Computed values

compound	space group	functional	result	experiment
NaTlCaCl4	Imma	r2SCAN+rVV10 shifted to the HSE06 gap	RI at 589 nm (along a) 1.79; nb(589 nm) 1.77; nc(589 nm) 1.78	-
V3SbO9	Cc	r2SCAN shifted to the HSE06 gap	refractive index at 589 nm normal to the ab plane 2.14; nb(589 nm) 2.18; RI at 589 nm (along a) 2.27	-
monoclinic CoCa2F6	P21/c, monoclinic	r2SCAN+U shifted to the HSE06 gap	refractive index at 589 nm at 7° to the c axis 1.46; nb(589 nm) 1.48; refractive index (589 nm, nearly ⊥ bc plane) 1.48	-
monoclinic AgSiTeO6	C2/c, monoclinic	r2SCAN shifted to the HSE06 gap	nb(589 nm) 2.68; 589 nm refractive index along an indicatrix axis inclined at 36° to a 3.00; refractive index at 589 nm at 39° to the c axis 3.79	-
Ru(CO)3(BF4)2·3H2O	R-3	r2SCAN+rVV10 shifted to the HSE06 gap	no(589 nm) 1.60; nc(589 nm) 1.58	-
Ba2GeBr6	P21/c	r2SCAN+rVV10 shifted to the HSE06 gap	589 nm refractive index along an indicatrix axis inclined at 6° to a 2.09; refractive index at 589 nm nearly normal to the ab plane 2.12; nb(589 nm) 2.13	-
AgO	P21/c	r2SCAN shifted to the HSE06 gap	refractive index at 589 nm at 28° to the c axis 3.59; nb(589 nm) 3.71; 589 nm refractive index along an indicatrix axis inclined at 45° to a 3.83	-
tetragonal K2CeP2O8	I41/amd, tetragonal	r2SCAN shifted to the HSE06 gap	no(589 nm) 1.80; nc(589 nm) 1.82	-
trigonal NaRbCsSb	P-3m1, trigonal	r2SCAN+rVV10 shifted to the HSE06 gap	no(589 nm) 3.14; nc(589 nm) 3.07	-
SrFeSi4O10	P4/ncc	r2SCAN+U shifted to the HSE06 gap	no(589 nm) 1.62; nc(589 nm) 1.64	-
tetragonal Be2BaN2	I4/mcm, tetragonal	r2SCAN shifted to the HSE06 gap	no(589 nm) 2.25; nc(589 nm) 2.37	-
K3Sc2InO6	C2/m	r2SCAN shifted to the HSE06 gap	refractive index at 589 nm normal to the ab plane 1.84; nb(589 nm) 1.93; RI at 589 nm (along a) 1.93	-
K2Ag2GeS4	Fddd	r2SCAN shifted to the HSE06 gap	RI at 589 nm (along a) 2.31; nb(589 nm) 2.28; nc(589 nm) 2.35	-
tetragonal ZnLa2RaO5	I4/mcm, tetragonal	r2SCAN shifted to the HSE06 gap	no(589 nm) 2.09; nc(589 nm) 2.07	-
Na3Ca2PaTe6	C2/m	r2SCAN+rVV10 shifted to the HSE06 gap	refractive index at 589 nm normal to the ab plane 2.70; nb(589 nm) 2.82; RI at 589 nm (along a) 2.83	-
monoclinic In2CaI4	C2/m, monoclinic	r2SCAN+rVV10 shifted to the HSE06 gap	589 nm refractive index along an indicatrix axis inclined at 5° to a 2.44; nb(589 nm) 2.44; refractive index at 589 nm nearly normal to the ab plane 2.73	-
rhombohedral ordered Mg0.25Cd0.75CO3	R-3, rhombohedral	r2SCAN shifted to the HSE06 gap	no(589 nm) 1.81; nc(589 nm) 1.61	-
rhombohedral Fr2HBr	R-3m, rhombohedral	r2SCAN+rVV10 shifted to the HSE06 gap	no(589 nm) 1.75; nc(589 nm) 1.76	-
Na3Dy2HoS6	C2/m	r2SCAN shifted to the HSE06 gap	refractive index at 589 nm normal to the ab plane 2.22; RI at 589 nm (along a) 2.36; nb(589 nm) 2.36	-
NdP5O14	Pmna	r2SCAN shifted to the HSE06 gap	RI at 589 nm (along a) 1.60; nb(589 nm) 1.61; nc(589 nm) 1.63	NdP5O14 (P21/c): refractive index = 1.62 (single crystal)
trigonal IrCdKCl6	P312, trigonal	r2SCAN+rVV10 shifted to the HSE06 gap	no(589 nm) 1.87; nc(589 nm) 1.82	-
Ba2TaN3	C2/c	r2SCAN shifted to the HSE06 gap	589 nm refractive index along an indicatrix axis inclined at 13° to a 2.47; nb(589 nm) 2.52; refractive index at 589 nm at 12° to the c axis 2.53	-
triclinic N8H22P6O18	P-1, triclinic	r2SCAN+rVV10 shifted to the HSE06 gap	589 nm refractive index along an indicatrix axis inclined at 44° to a 1.55; refractive index at 589 nm at 44° to the c axis 1.55; refractive index at 589 nm in a direction 26° from the b axis 1.56	-
Ba2Ti3Se8	C2/m	r2SCAN+rVV10 shifted to the HSE06 gap	refractive index at 589 nm at 11° to the c axis 2.86; nb(589 nm) 3.06; 589 nm refractive index along an indicatrix axis inclined at 28° to a 3.49	-
monoclinic K2Ge3Te5	C2/m, monoclinic	r2SCAN shifted to the HSE06 gap + SOC	refractive index at 589 nm at 15° to the c axis 2.64; 589 nm refractive index along an indicatrix axis inclined at 47° to a 3.23; nb(589 nm) 3.40	-
rhombohedral LuKTe2	R-3m, rhombohedral	r2SCAN+rVV10 shifted to the HSE06 gap	no(589 nm) 2.80; nc(589 nm) 2.54	-
orthorhombic PBr3	Pnma, orthorhombic	r2SCAN+rVV10 shifted to the HSE06 gap	RI at 589 nm (along a) 1.92; nb(589 nm) 2.16; nc(589 nm) 2.15	-
monoclinic GaBa2SbO	P21/m, monoclinic	r2SCAN+rVV10 shifted to the HSE06 gap	refractive index at 589 nm at 25° to the c axis 2.82; 589 nm refractive index along an indicatrix axis inclined at 11° to a 3.47; nb(589 nm) 4.20	-
MgV4O4(PO4)4	P-1	r2SCAN+U shifted to the HSE06 gap	refractive index at 589 nm at 41° to the c axis 1.08; refractive index at 589 nm at 55° to the c axis 2.13; 589 nm refractive index along an indicatrix axis inclined at 38° to a 2.38	-
triclinic GeVSe3	P-1, triclinic	r2SCAN+rVV10 shifted to the HSE06 gap	589 nm refractive index along an indicatrix axis inclined at 51° to a 3.45; refractive index at 589 nm in a direction 23° from the b axis 3.69; refractive index at 589 nm nearly normal to the ab plane 3.78	-
monoclinic C4H4Al2Br6N2	P21/c, monoclinic	r2SCAN+rVV10 shifted to the HSE06 gap	RI (589 nm, ⊥ bc plane) 1.74; nb(589 nm) 1.83; nc(589 nm) 1.85	-
monoclinic Pb2PdSe2O6Cl2	P21/c, monoclinic	r2SCAN shifted to the HSE06 gap	refractive index (589 nm, nearly ⊥ bc plane) 2.09; nb(589 nm) 2.14; refractive index at 589 nm at 3° to the c axis 2.16	-